Computed values

| compound | symmetry | method | remark | result |
|---|---|---|---|---|
| Ba1 Fe1 O6 Rh1 | No. 149 | r2SCAN | doubtful | Voigt–Reuss–Hill shear modulus 39.93 GPa; Hill Young's modulus E_H 106.4 GPa; c11 194.7 GPa; c12 94.02 GPa; c13 65.35 GPa; c33 135.4 GPa |
| Mo3S2Se4 | Cm | PET-OMat-S+D3(BJ) (machine-learned potential) | - | Voigt–Reuss–Hill shear modulus 34.94 GPa; Hill Young's modulus E_H 86.57 GPa; Voigt-Reuss-Hill Poisson ratio ν_VRH 0.239 |
| Ge1 Mn1 Zr1 | No. 189 | PET-OMat-S (machine-learned potential) | - | Voigt–Reuss–Hill shear modulus 67.99 GPa; Hill Young's modulus E_H 167.1 GPa; c11 174.1 GPa; c12 49.41 GPa; c13 79.66 GPa; c33 158.5 GPa |
| Al3 Fe1 Rh2 | No. 123 | MACE-MPA-0 (machine-learned potential) | - | Voigt–Reuss–Hill shear modulus 117.0 GPa; Hill Young's modulus E_H 292.0 GPa; c11 323.1 GPa; c12 119.3 GPa; c13 127.3 GPa; c33 344.9 GPa |
| Co1 Pd5 Pt6 | No. 65 | EAM (force field) | - | Voigt–Reuss–Hill shear modulus 67.46 GPa; Hill Young's modulus E_H 186.8 GPa; Voigt-Reuss-Hill Poisson ratio ν_VRH 0.385; aggregate compressional wave velocity V_P 4.624 km/s; v_t (polycrystal) 2.001 km/s; Θ_D (elastic) 276.2 K |
| ordered HgSe0.8Te0.2 | No. 156 | Stillinger-Weber (force field) | - | Voigt–Reuss–Hill shear modulus 17.09 GPa; Hill Young's modulus E_H 45.88 GPa; c11 71.27 GPa; c12 37.98 GPa; c13 35.26 GPa; c33 78.01 GPa |
| Ba1 Bi1 F1 Mg1 | No. 129 | PET-MAD-S 1.6 (machine-learned potential) | - | Voigt–Reuss–Hill shear modulus 21.74 GPa; Hill Young's modulus E_H 54.59 GPa; c11 78.88 GPa; c12 13.17 GPa; c13 27.13 GPa; c33 46.62 GPa |
| Al1 B1 Sb2 | No. 160 | PET-MAD-S 1.6 (machine-learned potential) | - | Voigt–Reuss–Hill shear modulus 41.01 GPa; Hill Young's modulus E_H 102.2 GPa; c11 119.3 GPa; c12 34.59 GPa; c13 34.84 GPa; c33 162.6 GPa |